Computed values

1. HfPd14Ag (space group P4/mmm), neutral Pd vacancy (site 1 of 5), 32-atom cell, from the pure elements: GGA-PBEsol defect formation energy 1.7 eV
2. CoP₂O₇ (space group #5), neutral cobalt-on-phosphorus antisite (Co_P), supercell size: 30 atoms, reference: pure elements: GGA-PBEsol (remark: doubtful: the cell isn't fully relaxed) defect formation energy 5.5 eV
3. InGa₄AlP₆ (space group #25), neutral gallium vacancy defect (Vac_Ga) (site 2 of 4), supercell size: 24 atoms, reference: pure elements: MS0 (remark: doubtful: it includes the strain energy of another functional's geometry) defect formation energy 4.9 eV
4. NbWGeSi3 (space group P4mm), neutral Si-on-Nb antisite, 24-atom cell, from the pure elements: DFT-LDA (remark: doubtful: it includes the strain energy of another functional's geometry) defect formation energy 4.2 eV
5. CrPO5 (space group Cc), neutral P vacancy, 28-atom cell, from the pure elements: GGA-PBEsol defect formation energy 9.1 eV
6. Li₆CuB₄O₁₀ (space group #1), neutral oxygen vacancy defect (Vac_O) (site 9 of 10), supercell size: 42 atoms, reference: pure elements: GGA-PBEsol defect formation energy 4.9 eV
7. Ga6AlAs7 (space group Imm2), neutral Ga vacancy (site 3 of 3), 28-atom cell, from the pure elements: r²SCAN defect formation energy 3.9 eV
8. SrRh₂P₂ (space group #139), neutral strontium vacancy defect (Vac_Sr), supercell size: 25 atoms, reference: pure elements: HSE (remark: doubtful: it includes the strain energy of another functional's geometry) defect formation energy 2.4 eV
9. TaPd9Sb2 (space group P4/mmm), neutral Ta-on-Pd antisite (site 4 of 4), 24-atom cell, from the pure elements: HSE (remark: doubtful: it includes the strain energy of another functional's geometry) defect formation energy 0.9 eV
10. La₈SiBi₅ (space group #82), neutral bismuth vacancy defect (Vac_Bi) (site 1 of 2), supercell size: 28 atoms, reference: pure elements: r²SCAN+D3(BJ)-ATM (remark: doubtful: it includes the strain energy of another functional's geometry) defect formation energy 3.7 eV
11. Mo2Re2S5Te3 (space group Pm), neutral Te vacancy (site 3 of 3), 48-atom cell, from the pure elements: rVV10 defect formation energy 0.8 eV
12. La3Y3ScSe8 (space group R-3m), neutral Sc-on-La antisite, 30-atom cell, from the pure elements: r²SCAN defect formation energy 1.2 eV
13. Nb2Mo3 (space group P4/mmm), neutral Mo vacancy (site 4 of 4), 40-atom cell, Mo-rich: r²SCAN defect formation energy 3.2 eV
14. SnGeSi6 (space group Pmm2), neutral Ge vacancy, 32-atom cell, from the pure elements: MACE-MPA-0 (machine-learned potential) defect formation energy 2.6 eV
15. LiLaGe2 (space group Pnma), neutral Ge vacancy (4-fold site), 32-atom cell, from the pure elements: HSE (remark: doubtful: it includes the strain energy of another functional's geometry) defect formation energy 1.8 eV
16. Li3BaNb4O12 (space group Im-3), neutral Li vacancy, 40-atom cell, from the pure elements: r²SCAN defect formation energy 2.2 eV
17. La6NSe3S2 (space group C2/m), neutral S interstitial, 36-atom cell, from the pure elements: HSE (remark: doubtful: it includes the strain energy of another functional's geometry) defect formation energy -2.6 eV
18. In5As3S3 (space group Pm), neutral In vacancy (next to 3 As and 1 S), 33-atom cell, from the pure elements: DFT-LDA (remark: doubtful: it includes the strain energy of another functional's geometry) defect formation energy 3.4 eV
19. Ba2VN3 (space group Cmcm), neutral V vacancy, 36-atom cell, from the pure elements: HSE (remark: doubtful: it includes the strain energy of another functional's geometry) defect formation energy 12.1 eV
20. Hf3Ti7Ga3Sb3 (space group P-62m), neutral Sb interstitial, 32-atom cell, from the pure elements: optB86b-vdW (remark: doubtful: it includes the strain energy of another functional's geometry) defect formation energy -0.1 eV
21. Ir5Co7 (space group Pmm2), neutral Co vacancy (site 4 of 7), 48-atom cell, Ir-rich: SevenNet-l3i5 (machine-learned potential) defect formation energy 1.5 eV
22. WMo₃Cu₂Al₁₀ (space group #65), neutral molybdenum-on-aluminum antisite (Mo_Al) (next to 6 Al, 2 Cu, 2 Mo and 2 W), supercell size: 32 atoms, reference: pure elements: r²SCAN defect formation energy 2.2 eV
23. ordered RuGe₀.₅Si₀.₅ (space group #225), neutral silicon vacancy defect (Vac_Si), supercell size: 32 atoms, reference: pure elements: OFR2 (remark: doubtful: it includes the strain energy of another functional's geometry) defect formation energy 1.2 eV
24. Pb₆S₃Se₂Te (space group #164), neutral selenium vacancy defect (Vac_Se), supercell size: 36 atoms, reference: pure elements: HSE defect formation energy 2.3 eV